crystal	space group	theory	remark	result
CsCl-type rubidium hydride	-	r2SCAN with spin–orbit coupling	-	spin-splitting energy ΔE (VB) 0.00 meV; valence-band spin-splitting coefficient α 0.00 eV Å; spin-orbit-induced spin splitting in the conduction band 0.00 meV; CB spin-splitting coefficient α 0.00 eV Å
Pd$_{2}$RhCa$_{3}$	Cmmm	r²SCAN	-	lightness (L*) 84; a* value 0.00; CIELAB yellow-blue coordinate b* 11; CIELAB chroma 11
V$_{2}$BiCs$_{3}$O$_{8}$	P$\bar{3}$m1	r²SCAN	-	shortest V–O distance 1.65 Å; shortest Bi–O distance 2.35 Å; shortest Cs–O distance 2.92 Å
Zn$_{4}$PdNi$_{2}$	I4/mmm	r²SCAN	-	hyperbolic bandwidth 0.00 eV; average interband ε₂ between 800 and 2500 nm 49
monoclinic dilithium sulfate	-	r²SCAN	-	energy offset between the first and second valence bands 0.00 eV
Ga$_{2}$VTi$_{3}$C$_{2}$	P3m1	r²SCAN	-	Ti 3d PDOS at E$_{F}$ (states/eV/Ti atom) 0.60; V 3d PDOS at E$_{F}$ (states/eV/V atom) 1.25; Ga 4s PDOS at E$_{F}$ (states/eV/Ga atom) 0.016; Ga 4p PDOS at E$_{F}$ (states/eV/Ga atom) 0.11; C 2p PDOS at E$_{F}$ (states/eV/C atom) 0.022
NiBa$_{2}$Sb$_{2}$	Ibam	r2SCAN+rVV10	-	mean atoms-in-molecules (AIM) basin volume for Ba 31.0 Å3; mean atoms-in-molecules (AIM) basin volume for Ni 15.9 Å3; mean atoms-in-molecules (AIM) basin volume for Sb 44.8 Å3
HfRaTeO$_{6}$	P$\bar{3}$1c	r²SCAN	-	shortest Te–O distance 1.94 Å; shortest Hf–O distance 2.09 Å; shortest Ra–O distance 2.80 Å
Au$_{2}$PdY	Fmmm	r²SCAN	-	absorptive part of the interband relative permittivity at 0.5 eV 11; absorptive part of the interband relative permittivity at 0.75 eV 21; absorptive part of the interband relative permittivity at 1 eV 26; absorptive part of the interband relative permittivity at 1.25 eV 19; absorptive part of the interband relative permittivity at 1.5 eV 20; absorptive part of the interband relative permittivity at 2 eV 14
Zn$_{2}$Pd$_{6}$P	P$\bar{6}$2m	r²SCAN	metallic, and in good metals electrons carry most of the heat	B/G ratio 6.13; longitudinal wave speed c$_{L}$ 4.33 km/s; shear sound velocity 1.59 km/s; mean sound speed 1.80 km/s; Debye temperature θ$_{D}$ 220 K; minimum phonon thermal conductivity 0.70 W m-1 K-1
Sn$_{2}$GaInS$_{5}$	Cmc2$_{1}$	r2SCAN+rVV10	-	electron effective mass 0.58 mₑ
SnTlBr$_{3}$	R3c	r2SCAN+rVV10	-	shortest Sn–Br distance 2.76 Å; shortest Tl–Br distance 3.33 Å
AlFe$_{5}$Mo$_{2}$B$_{2}$	P4/mbm	r²SCAN	-	mean atoms-in-molecules (AIM) basin volume for Mo 13.3 Å3; mean atoms-in-molecules (AIM) basin volume for Fe 11.7 Å3; mean atoms-in-molecules (AIM) basin volume for Al 5.3 Å3; mean atoms-in-molecules (AIM) basin volume for B 7.6 Å3
Zn$_{4}$IrNi$_{2}$	I4/mmm	r²SCAN	-	Ni 3d PDOS per atom integrated over occupied states 9.1; centre of gravity of the occupied Ni 3d states with respect to the Fermi energy -1.54 eV; Ir 5d PDOS per atom integrated over occupied states 8.6; centre of gravity of the occupied Ir 5d states with respect to the Fermi energy -3.00 eV; Zn 3d PDOS per atom integrated over occupied states 10; centre of gravity of the occupied Zn 3d states with respect to the Fermi energy -7.29 eV
FeNi$_{3}$La$_{4}$O$_{12}$	P$\bar{1}$	r2SCAN+U	-	logarithmic derivative of the magnetic moment with respect to volume 0.56; B 174 GPa
Mo$_{6}$HgS$_{8}$	R$\bar{3}$	r²SCAN	-	⟨q$_{Bader}$⟩(Hg) 0.61 e; ⟨q$_{Bader}$⟩(Mo) 1.04 e; ⟨q$_{Bader}$⟩(S) -0.86 e
HgK$_{3}$Rb$_{3}$Br$_{8}$	R$\bar{3}$m	r2SCAN+rVV10	-	effective hole mass parallel to the ab plane 8.3 mₑ; hole mass parallel to the c-axis 14 mₑ
HgCu$_{2}$Cs$_{3}$F$_{9}$	C2	r2SCAN+U	-	Cu spin moment magnitude (with SOC) 0.78 Bohr magnetons
GaZn$_{11}$Sc	C2/m	r²SCAN	-	absolute value of the nuclear quadrupole coupling constant of gallium 6.83 MHz; highest pure quadrupole resonance frequency of gallium 3.43 MHz
AlRbCs$_{2}$As$_{2}$	Ibam	r2SCAN+rVV10	-	stiffness coefficient c$_{44}$ 8.7 GPa; stiffness coefficient c$_{55}$ 14.0 GPa; stiffness coefficient c$_{66}$ 4.7 GPa
Rh$_{2}$MoV	Cmmm	r²SCAN	-	shortest Mo–Rh distance 2.70 Å; shortest V–Rh distance 2.70 Å
PdMgF$_{6}$	R$\bar{3}$	r²SCAN	-	stiffness coefficient c$_{15}$ -1.7 GPa
TlSeS	C2	r2SCAN+rVV10 shifted to the HSE06 gap	-	calculated excess of the optical onset over the energy gap 0.39 eV; E$_{onset}$ (direct absorption, α = 10/μm) 2.15 eV; 589 nm absorption coefficient due to k-conserving transitions 7.5 per μm; limiting efficiency of a 0.5-micrometre-thick solar cell based on the direct absorption spectrum 20.7 %
C$_{14}$H$_{17}$IO$_{3}$	P$\bar{1}$	r2SCAN+rVV10	-	I 5p PDOS per atom integrated over occupied states 4.9; occupied I 5p band centre relative to the VBM -1.39 eV